DFT results

## clean amorphous InGaZnO4, C atom (bonded to 3 H and Zn) of intact adsorbed ZnMe2, coverage 0.86 per nm²
HSE06 ΔSCF on r²SCAN+rVV10 geometries results
remark: not checked against measurements; one small patch, and a learned potential made the glass; at best metastable, as a reacted form is lower
core-level C 1s binding-energy shift (relative to C bonded to 3 H and Zn in gaseous ZnMe2): -0.41 eV